Calculated properties

## Cu$_2$NbTi$_3$ in No. 123
BEEF-vdW results
near-Fermi-level density of states (DOS, window half-width ≈ 0.2 eV): 1.585 states/eV per atom

## Ag$_2$PdCa$_3$ in No. 123
TM results
remark: doubtful
near-Fermi-level density of states (DOS, window half-width ≈ 0.2 eV): 0.516 states/eV per atom

## Ru$_3$Mo in No. 194
WC results
near-Fermi-level density of states (DOS, window half-width ≈ 0.2 eV): 1.006 states/eV per atom

## Cu$_3$SeF$_2$ in No. 71, in the unit cell of Ag$_3$SeF$_2$
HISS results
remark: doubtful: it relaxed to a cell whose proportions differ from the given one's by over 8%
near-Fermi-level density of states (DOS, window half-width ≈ 0.2 eV): 0.159 states/eV per atom

## CdPd$_2$Y in No. 194, pressure: 9 GPa
LDA results
near-Fermi-level density of states (DOS, window half-width ≈ 0.2 eV): 0.471 states/eV per atom

## PdPtNi$_2$V$_2$ in No. 25, -1.5% equibiaxial strain in (100)
PBEsol results
near-Fermi-level density of states (DOS, window half-width ≈ 0.2 eV): 0.839 states/eV per atom
strain energy: 7.635 meV per atom
mean in-plane normal stress in the tension-positive convention: -6.467 GPa

## Cu$_3$CdRh$_2$ in No. 65, in the unit cell of Rh$_2$CdZn$_3$
r2SCAN results
near-Fermi-level density of states (DOS, window half-width ≈ 0.2 eV): 1.046 states/eV per atom

## Rh$_3$IrYCa in No. 160, shear strain of +3.6% between the [0001] and [1$\bar{1}$00] directions
LDA results
near-Fermi-level density of states (DOS, window half-width ≈ 0.2 eV): 0.851 states/eV per atom

## AgPt$_2$Mg$_3$ in No. 123
PBEsol results
near-Fermi-level density of states (DOS, window half-width ≈ 0.2 eV): 0.260 states/eV per atom
G$_{VRH}$: 46.38 GPa
aggregate Young's modulus Y (VRH): 121.2 GPa
elastic stiffness coefficient c$_{11}$: 174.7 GPa
elastic stiffness coefficient c$_{12}$: 61.47 GPa
elastic stiffness coefficient c$_{13}$: 90.38 GPa

## CrTi$_2$H$_2$ in No. 139
r2SCAN+rVV10 results
near-Fermi-level density of states (DOS, window half-width ≈ 0.2 eV): 0.604 states/eV per atom

## Cu$_2$MgAu in No. 123
HSE06 results
near-Fermi-level density of states (DOS, window half-width ≈ 0.2 eV): 0.240 states/eV per atom
avg. Fermi velocity v$_F$: 12.65 10⁵ m/s
G$_{VRH}$: 40.20 GPa
aggregate Young's modulus Y (VRH): 106.7 GPa
elastic stiffness coefficient c$_{11}$: 135.4 GPa
elastic stiffness coefficient c$_{12}$: 94.55 GPa

## CdI2-type ZrTe$_2$
r2SCAN+D3(BJ) results
near-Fermi-level density of states (DOS, window half-width ≈ 0.2 eV): 0.217 states/eV per atom
avg. Fermi velocity v$_F$: 3.923 10⁵ m/s